Calculated properties

Ru(Me-amd)2(CO)2 adsorbed on Ru(0001) precovered with 5.0 H per nm², 1.59 nm² cell, Me-amd: N,N'-dimethylacetamidinate | rev-vdW-DF2 (remark: the search may have missed a lower arrangement of the layer) | shortest adsorbate-to-substrate H–Ru bond distance 1.99 Å